| Crystal | System | Functional | Remark | Result |
|---|---|---|---|---|
| amorphous In-Ga-O with In:Ga = 1:5 | O atom (bonded to 3 Ga; to 4 Ga without the defect; 3.40 Å from the defect) at interstitial H (charge -1; as a hydroxyl; nearest metals Ga at 2.3 Å, Ga at 2.8 Å, Ga at 2.8 Å, Ga at 2.8 Å and Ga at 3.2 Å) | LAK on r2SCAN geometries | such values missed their lab check; a learned potential made the glass; the structure isn't a minimum in HSE06; metals trap two of the electrons, and in HSE06 such forms are almost never as stable as charge +1 | quadrupole coupling C_Q of ¹⁷O 5.02 MHz |
| a-In–Ga–Zn–O with cation ratio In:Ga:Zn = 1:2:1 | O atom (bonded to 1 In, 1 Ga and 1 Zn; 2.63 Å from the defect) at an O vacancy holding one H (charge -1; as H on metal; the missing O was bonded to 1 In, 1 Ga and 1 Zn; nearest metals In at 1.6 Å, Zn at 1.9 Å, Ga at 2.1 Å, Ga at 3.1 Å and Ga at 3.3 Å) | r²SCAN | such values missed their lab check; a learned potential made the glass; it may ionize in a larger cell; metals trap two of the electrons, and in HSE06 such forms are almost never as stable as charge +1; includes a lasting rearrangement of the glass | quadrupole coupling C_Q of ¹⁷O 5.15 MHz; field-gradient asymmetry η 0.65 |